Calculated properties

LDA predicts that an Ag_Cu× center (site 3 of 3) in Ag2Cu3NiSn2 [Pm, #6] (32 atoms per supercell) has a density of states within about 0.4 eV of the Fermi level of 0.367 states/eV per atom. r²SCAN gives a Zr_Sc center in ScCuGa2 [P4/mmm, #123] (1/8 substitution) a density of states within about 0.4 eV of the Fermi level of 0.444 states/eV per atom.